Q: What does DFT (r2SCAN) give for MgHfO$_3$ [#161]?
A: The phonon free energy at 50 K is 68 meV/atom, the phonon free energy at 100 K is 67 meV/atom, the phonon free energy at 200 K is 60 meV/atom, the phonon free energy at 298 K is 45 meV/atom, the phonon free energy at 600 K is -36 meV/atom and the phonon free energy at 1000 K is -198 meV/atom.

Q: What does DFT (r2SCAN) give for GaAlO3 [R32]?
A: The phonon free energy at 50 K is 82 meV/atom, the phonon free energy at 100 K is 82 meV/atom, the phonon free energy at 200 K is 77 meV/atom, the phonon free energy at 298 K is 66 meV/atom, the phonon free energy at 600 K is 1 meV/atom and the phonon free energy at 1000 K is -139 meV/atom.

Q: What does r²SCAN+rVV10 give for Ag$_2$HgGeTe$_2$S$_2$ [#5]?
A: The phonon free energy at 50 K is 23 meV/atom, the phonon free energy at 100 K is 14 meV/atom, the phonon free energy at 200 K is -16 meV/atom, the phonon free energy at 298 K is -56 meV/atom, the phonon free energy at 600 K is -225 meV/atom and the phonon free energy at 1000 K is -509 meV/atom.

Task: estimate the DFT (r2SCAN) result for PtIn [C2/m].
Answer: phonon free energy at 50 K 19 meV/atom, phonon free energy at 100 K 12 meV/atom, phonon free energy at 200 K -16 meV/atom, phonon free energy at 298 K -55 meV/atom, phonon free energy at 600 K -221 meV/atom and phonon free energy at 1000 K -502 meV/atom

Task: estimate the DFT (r2SCAN) result for NiCu [#194].
Answer: phonon free energy at 50 K 36 meV/atom, phonon free energy at 100 K 34 meV/atom, phonon free energy at 200 K 19 meV/atom, phonon free energy at 298 K -6 meV/atom, phonon free energy at 600 K -125 meV/atom and phonon free energy at 1000 K -342 meV/atom

Q: What does DFT (r2SCAN) give for TmRh3C [Pm-3m]?
A: The phonon free energy at 50 K is 38 meV/atom, the phonon free energy at 100 K is 34 meV/atom, the phonon free energy at 200 K is 15 meV/atom, the phonon free energy at 298 K is -13 meV/atom, the phonon free energy at 600 K is -142 meV/atom and the phonon free energy at 1000 K is -372 meV/atom.

Q: What does r²SCAN+rVV10 give for Bi4VTe7 [P-3m1]?
A: The phonon free energy at 50 K is 15 meV/atom, the phonon free energy at 100 K is 6 meV/atom, the phonon free energy at 200 K is -26 meV/atom, the phonon free energy at 298 K is -71 meV/atom, the phonon free energy at 600 K is -252 meV/atom and the phonon free energy at 1000 K is -553 meV/atom.

Q: What does DFT (r2SCAN) give for Sm3ReO7 [Amm2]?
A: The phonon free energy at 50 K is 59 meV/atom, the phonon free energy at 100 K is 57 meV/atom, the phonon free energy at 200 K is 45 meV/atom, the phonon free energy at 298 K is 26 meV/atom, the phonon free energy at 600 K is -72 meV/atom and the phonon free energy at 1000 K is -257 meV/atom.

Task: estimate the r²SCAN+rVV10 result for NaDySe$_2$ [#166].
Answer: phonon free energy at 50 K 24 meV/atom, phonon free energy at 100 K 19 meV/atom, phonon free energy at 200 K -4 meV/atom, phonon free energy at 298 K -38 meV/atom, phonon free energy at 600 K -188 meV/atom and phonon free energy at 1000 K -446 meV/atom

Task: estimate the r²SCAN+U result for CuCoCrO$_4$ [#91].
Answer: phonon free energy at 50 K 75 meV/atom, phonon free energy at 100 K 74 meV/atom, phonon free energy at 200 K 68 meV/atom, phonon free energy at 298 K 55 meV/atom, phonon free energy at 600 K -19 meV/atom and phonon free energy at 1000 K -171 meV/atom

Q: What does DFT (r2SCAN) give for Ca$_2$SiS$_4$ [#62]?
A: The phonon free energy at 50 K is 45 meV/atom, the phonon free energy at 100 K is 42 meV/atom, the phonon free energy at 200 K is 28 meV/atom, the phonon free energy at 298 K is 5 meV/atom, the phonon free energy at 600 K is -107 meV/atom and the phonon free energy at 1000 K is -314 meV/atom.

Task: estimate the DFT (r2SCAN) result for Ba$_2$ZrSnO$_6$ [#225].
Answer: phonon free energy at 50 K 55 meV/atom, phonon free energy at 100 K 52 meV/atom, phonon free energy at 200 K 40 meV/atom, phonon free energy at 298 K 20 meV/atom, phonon free energy at 600 K -82 meV/atom and phonon free energy at 1000 K -273 meV/atom

Q: What does r²SCAN+U give for LaCo$_3$Cr$_4$O$_{12}$ [#204]?
A: The phonon free energy at 50 K is 73 meV/atom, the phonon free energy at 100 K is 72 meV/atom, the phonon free energy at 200 K is 66 meV/atom, the phonon free energy at 298 K is 53 meV/atom, the phonon free energy at 600 K is -20 meV/atom and the phonon free energy at 1000 K is -173 meV/atom.

Q: What does r²SCAN+U give for NiIn$_2$SnO$_6$ [#146]?
A: The phonon free energy at 50 K is 64 meV/atom, the phonon free energy at 100 K is 62 meV/atom, the phonon free energy at 200 K is 53 meV/atom, the phonon free energy at 298 K is 37 meV/atom, the phonon free energy at 600 K is -49 meV/atom and the phonon free energy at 1000 K is -220 meV/atom.

Task: estimate the r²SCAN+U result for ZnCoCr$_4$O$_8$ [#216].
Answer: phonon free energy at 50 K 75 meV/atom, phonon free energy at 100 K 74 meV/atom, phonon free energy at 200 K 69 meV/atom, phonon free energy at 298 K 56 meV/atom, phonon free energy at 600 K -15 meV/atom and phonon free energy at 1000 K -165 meV/atom

Task: estimate the r²SCAN+rVV10 result for anti-PbCl2-type Rb$_2$S.
Answer: phonon free energy at 50 K 16 meV/atom, phonon free energy at 100 K 8 meV/atom, phonon free energy at 200 K -24 meV/atom, phonon free energy at 298 K -68 meV/atom, phonon free energy at 600 K -246 meV/atom and phonon free energy at 1000 K -542 meV/atom

Q: What does r²SCAN+rVV10 give for GeS$_2$ [#137]?
A: The phonon free energy at 50 K is 44 meV/atom, the phonon free energy at 100 K is 41 meV/atom, the phonon free energy at 200 K is 27 meV/atom, the phonon free energy at 298 K is 3 meV/atom, the phonon free energy at 600 K is -110 meV/atom and the phonon free energy at 1000 K is -318 meV/atom.

Task: estimate the DFT (r2SCAN) result for La$_3$TaO$_7$ [#2].
Answer: phonon free energy at 50 K 55 meV/atom, phonon free energy at 100 K 53 meV/atom, phonon free energy at 200 K 41 meV/atom, phonon free energy at 298 K 21 meV/atom, phonon free energy at 600 K -79 meV/atom and phonon free energy at 1000 K -269 meV/atom

Task: estimate the DFT (r2SCAN) result for V$_3$GaN [#63].
Answer: phonon free energy at 50 K 55 meV/atom, phonon free energy at 100 K 54 meV/atom, phonon free energy at 200 K 44 meV/atom, phonon free energy at 298 K 25 meV/atom, phonon free energy at 600 K -71 meV/atom and phonon free energy at 1000 K -255 meV/atom

Task: estimate the DFT (r2SCAN) result for K$_2$FeC$_4$O$_4$ [#70].
Answer: phonon free energy at 50 K 88 meV/atom, phonon free energy at 100 K 84 meV/atom, phonon free energy at 200 K 69 meV/atom, phonon free energy at 298 K 46 meV/atom, phonon free energy at 600 K -58 meV/atom and phonon free energy at 1000 K -247 meV/atom

Q: What does DFT (r2SCAN) give for Pr2Zr2O7 [Fd-3m]?
A: The phonon free energy at 50 K is 59 meV/atom, the phonon free energy at 100 K is 57 meV/atom, the phonon free energy at 200 K is 46 meV/atom, the phonon free energy at 298 K is 27 meV/atom, the phonon free energy at 600 K is -69 meV/atom and the phonon free energy at 1000 K is -252 meV/atom.

Task: estimate the r²SCAN+U result for CuMn2CrO6 [P1].
Answer: phonon free energy at 50 K 70 meV/atom, phonon free energy at 100 K 70 meV/atom, phonon free energy at 200 K 63 meV/atom, phonon free energy at 298 K 50 meV/atom, phonon free energy at 600 K -25 meV/atom and phonon free energy at 1000 K -181 meV/atom

Task: estimate the DFT (r2SCAN) result for ZnBeSe2 [Pmn21].
Answer: phonon free energy at 50 K 43 meV/atom, phonon free energy at 100 K 40 meV/atom, phonon free energy at 200 K 24 meV/atom, phonon free energy at 298 K -1 meV/atom, phonon free energy at 600 K -119 meV/atom and phonon free energy at 1000 K -333 meV/atom

Q: What does r²SCAN+rVV10 give for KErTe2 [R-3m]?
A: The phonon free energy at 50 K is 18 meV/atom, the phonon free energy at 100 K is 10 meV/atom, the phonon free energy at 200 K is -19 meV/atom, the phonon free energy at 298 K is -60 meV/atom, the phonon free energy at 600 K is -230 meV/atom and the phonon free energy at 1000 K is -516 meV/atom.

Task: estimate the DFT (r2SCAN) result for Ba$_2$SrO$_3$ [#71].
Answer: phonon free energy at 50 K 33 meV/atom, phonon free energy at 100 K 29 meV/atom, phonon free energy at 200 K 9 meV/atom, phonon free energy at 298 K -20 meV/atom, phonon free energy at 600 K -154 meV/atom and phonon free energy at 1000 K -390 meV/atom

Task: estimate the DFT (r2SCAN) result for In4Sb2S9 [P-3c1].
Answer: phonon free energy at 50 K 30 meV/atom, phonon free energy at 100 K 26 meV/atom, phonon free energy at 200 K 5 meV/atom, phonon free energy at 298 K -26 meV/atom, phonon free energy at 600 K -166 meV/atom and phonon free energy at 1000 K -410 meV/atom

Q: What does DFT (r2SCAN) give for orthorhombic SrH$_2$?
A: The phonon free energy at 50 K is 107 meV/atom, the phonon free energy at 100 K is 105 meV/atom, the phonon free energy at 200 K is 96 meV/atom, the phonon free energy at 298 K is 82 meV/atom, the phonon free energy at 600 K is 13 meV/atom and the phonon free energy at 1000 K is -128 meV/atom.

Q: What does r²SCAN+rVV10 give for Ho$_6$RhBi$_2$ [#189]?
A: The phonon free energy at 50 K is 15 meV/atom, the phonon free energy at 100 K is 6 meV/atom, the phonon free energy at 200 K is -26 meV/atom, the phonon free energy at 298 K is -71 meV/atom, the phonon free energy at 600 K is -252 meV/atom and the phonon free energy at 1000 K is -552 meV/atom.

Q: What does DFT (r2SCAN) give for TiTaC$_2$ [#123]?
A: The phonon free energy at 50 K is 76 meV/atom, the phonon free energy at 100 K is 75 meV/atom, the phonon free energy at 200 K is 67 meV/atom, the phonon free energy at 298 K is 53 meV/atom, the phonon free energy at 600 K is -23 meV/atom and the phonon free energy at 1000 K is -179 meV/atom.

Task: estimate the DFT (r2SCAN) result for CeRhAs [#62].
Answer: phonon free energy at 50 K 23 meV/atom, phonon free energy at 100 K 17 meV/atom, phonon free energy at 200 K -9 meV/atom, phonon free energy at 298 K -46 meV/atom, phonon free energy at 600 K -204 meV/atom and phonon free energy at 1000 K -473 meV/atom

Task: estimate the DFT (r2SCAN) result for LaIr2B2 [Fddd].
Answer: phonon free energy at 50 K 52 meV/atom, phonon free energy at 100 K 49 meV/atom, phonon free energy at 200 K 33 meV/atom, phonon free energy at 298 K 9 meV/atom, phonon free energy at 600 K -104 meV/atom and phonon free energy at 1000 K -310 meV/atom

Q: What does r²SCAN+rVV10 give for monoclinic MnSb$_2$S$_4$?
A: The phonon free energy at 50 K is 31 meV/atom, the phonon free energy at 100 K is 27 meV/atom, the phonon free energy at 200 K is 7 meV/atom, the phonon free energy at 298 K is -24 meV/atom, the phonon free energy at 600 K is -161 meV/atom and the phonon free energy at 1000 K is -402 meV/atom.